{"formula": "trigonal ordered InAs0.5Sb0.5", "sg": "P3m1", "case": "neutral Sb-on-As antisite defect, 36-site supercell", "xc": "HSEsol", "computed highest occupied to lowest unoccupied eigenvalue gap [eV]": 0.188}
{"formula": "SnTi2S6", "sg": "P-3m1", "case": "Bi substituting for S (site 1 of 3), 4.17% Bi", "xc": "PBE+D3(BJ)", "computed highest occupied to lowest unoccupied eigenvalue gap [eV]": 0.000}
{"formula": "SnSi5Ge6", "sg": "P3m1", "xc": "GFN1-xTB (tight binding)", "computed highest occupied to lowest unoccupied eigenvalue gap [eV]": 0.050}
{"formula": "monoclinic KReO4 (potassium perrhenate)", "sg": "C2/c", "case": "neutral O monovacancy, 24-site supercell", "xc": "PBE0@PBE", "computed highest occupied to lowest unoccupied eigenvalue gap [eV]": 4.075}
{"formula": "triclinic In5AlSb6", "sg": "P1", "xc": "PBE", "computed highest occupied to lowest unoccupied eigenvalue gap [eV]": 0.000}
{"formula": "triclinic Si (silicon)", "sg": "P-1", "case": "neutral Si vacancy (site 1 of 4), 32-site supercell", "xc": "PBEsol", "computed highest occupied to lowest unoccupied eigenvalue gap [eV]": 0.164}
{"formula": "monoclinic ordered WSe1.75Te0.25", "sg": "Pm", "case": "substitutional Bi on the W site (site 3 of 4), x_Bi = 12.5%", "xc": "PBE", "computed highest occupied to lowest unoccupied eigenvalue gap [eV]": 0.000}
{"formula": "trigonal Hf2ZrS3Se3", "sg": "P3m1", "case": "substitutional Cl on the S site (site 3 of 3), sublattice concentration 1/12", "xc": "rev-vdW-DF2", "computed highest occupied to lowest unoccupied eigenvalue gap [eV]": 0.000}
{"formula": "orthorhombic ordered AlP0.75As0.25", "sg": "Amm2", "case": "substitutional Sn on the P site (site 2 of 2), sublattice concentration 1/18", "xc": "HSE06", "computed highest occupied to lowest unoccupied eigenvalue gap [eV]": 0.689, "net magnetic moment of the simulation cell (spin only) [μ_B]": 1, "maximum site-projected spin moment [μ_B]": 0.316}
{"formula": "Pb2SSe", "sg": "P4/mmm", "xc": "LDA", "computed highest occupied to lowest unoccupied eigenvalue gap [eV]": 0.094}
{"formula": "trigonal ordered In0.5Al0.5As0.5Sb0.5", "sg": "P3m1", "case": "substitutional Ge on the In site, sublattice concentration 1/9", "xc": "r2SCAN+rVV10", "computed highest occupied to lowest unoccupied eigenvalue gap [eV]": 0.000}
{"formula": "cubic BaZrO3", "sg": "Pm-3m", "case": "Fe substituting for Zr, 25% Fe", "xc": "PBE0", "computed highest occupied to lowest unoccupied eigenvalue gap [eV]": 0.000, "net magnetic moment of the simulation cell (spin only) [μ_B]": 4, "maximum site-projected spin moment [μ_B]": 3.893}
{"formula": "cubic Ba4GeBr4", "sg": "P-43m", "case": "substitutional S on the Br site (site 2 of 2), x_S = 12.5%", "xc": "PBEsol", "computed highest occupied to lowest unoccupied eigenvalue gap [eV]": 0.000}
{"formula": "Cd4SSe2Te", "sg": "Pm", "case": "As substituting for Te, 1 in 4", "xc": "PBEsol", "computed highest occupied to lowest unoccupied eigenvalue gap [eV]": 0.000}
{"formula": "monoclinic Au2P3", "sg": "C2/m", "case": "neutral P monovacancy (3-fold site), 30-site supercell", "xc": "PBEsol", "computed highest occupied to lowest unoccupied eigenvalue gap [eV]": 0.000}
{"formula": "Ga5P3AsSb", "sg": "Cm", "case": "neutral P vacancy (site 2 of 3), 30-atom cell", "xc": "r2SCAN", "computed highest occupied to lowest unoccupied eigenvalue gap [eV]": 0.000}
{"formula": "rhombohedral Al6C3N2", "sg": "R-3m", "xc": "HSE06", "computed highest occupied to lowest unoccupied eigenvalue gap [eV]": 0.245}
{"formula": "GaAl2As2Sb", "sg": "P3m1", "case": "neutral As vacancy (next to 1 Al and 3 Ga), 24-atom cell", "xc": "PBE+D4", "computed highest occupied to lowest unoccupied eigenvalue gap [eV]": 0.000}
{"formula": "trigonal Al2NP", "sg": "P3m1", "case": "neutral P monovacancy, (0001) biaxial strain ε = -2% (indexed on the ordered crystal's axes), 36 atoms per cell", "xc": "PBE+D3", "computed highest occupied to lowest unoccupied eigenvalue gap [eV]": 0.000}
{"formula": "tetragonal ReSTe", "sg": "I-4m2", "case": "neutral Te monovacancy, 24-site supercell", "xc": "PBE0", "computed highest occupied to lowest unoccupied eigenvalue gap [eV]": 0.000}
{"formula": "monoclinic ordered In0.875Al0.125P0.25As0.75", "sg": "Pm", "xc": "PBE+D3(BJ)", "computed highest occupied to lowest unoccupied eigenvalue gap [eV]": 0.000}
{"formula": "HfZr3O8", "sg": "Amm2", "case": "N substituting for O (site 2 of 6), 12.5% N", "xc": "HSE06@PBE", "computed highest occupied to lowest unoccupied eigenvalue gap [eV]": 2.136, "net magnetic moment of the simulation cell (spin only) [μ_B]": 1, "maximum site-projected spin moment [μ_B]": 0.265}
{"formula": "trigonal Ge5Si", "sg": "P3m1", "case": "neutral Si monovacancy, 24-site supercell", "xc": "AM05", "computed highest occupied to lowest unoccupied eigenvalue gap [eV]": 0.000}
{"formula": "monoclinic Sb6SSe4Te4", "sg": "Cm", "case": "neutral Sb monovacancy (site 1 of 4), 30-site supercell", "xc": "LDA", "computed highest occupied to lowest unoccupied eigenvalue gap [eV]": 0.000}